We ran HSE06 on r²SCAN geometries on an O atom (bonded to 1 In and 3 Zn at 1.99 to 2.15 Å) in a-InGaZnO4 at a low density of 5.53 g/cm³ (defect-free, quenched sample 5) (remark: such values missed their lab check; a learned potential made the glass) and found that its nuclear quadrupole coupling constant C_Q of ¹⁷O is -2.73 MHz.

When an O atom (neighbours Ga at 1.91 Å (which has 5 O), In at 2.09 Å (4 O), In at 2.13 Å (5 O); 3.06 Å from the defect) at an O vacancy (charge 0; the missing O was bonded to 2 In and 1 Ga; nearest metals In at 1.8 Å, In at 2.3 Å, Ga at 3.0 Å, Ga at 3.1 Å and Ga at 3.3 Å) in a-In-Ga-O (cation ratio In:Ga = 1:1) is calculated with HSE06 on r²SCAN geometries (remark: such values missed their lab check; a learned potential made the glass; the sign means little, as η is near 1), the nuclear quadrupole coupling constant C_Q of ¹⁷O is 4.02 MHz and the quadrupole asymmetry parameter η is 0.90.

When an O atom (bonded to 1 Ga and 2 Zn; 2.71 Å from the defect) at an O vacancy (charge +2; the missing O was bonded to 2 Ga and 1 Zn; nearest metals Ga at 1.9 Å, Ga at 2.0 Å, Zn at 2.2 Å, Zn at 3.1 Å and Ga at 3.2 Å) in a-Ga-Zn-O (cation ratio Ga:Zn = 1:1) is calculated with DFT (r2SCAN) (remark: such values missed their lab check; a learned potential made the glass), the nuclear quadrupole coupling constant C_Q of ¹⁷O is 4.77 MHz and the quadrupole asymmetry parameter η is 0.68.

We ran LAK on r²SCAN geometries on an O atom (bonded to 2 In and 2 Ga; 3.93 Å from the defect) at an O vacancy (charge 0; the missing O was bonded to 1 In, 2 Ga and 1 Zn; nearest metals Ga at 1.6 Å, In at 1.7 Å, Ga at 2.5 Å, Zn at 2.6 Å and In at 3.8 Å) in a-InGaZnO (In:Ga:Zn = 1:2:1) (remark: such values missed their lab check; a learned potential made the glass; the sign means little, as η is near 1) and found that its nuclear quadrupole coupling constant C_Q of ¹⁷O is -2.20 MHz.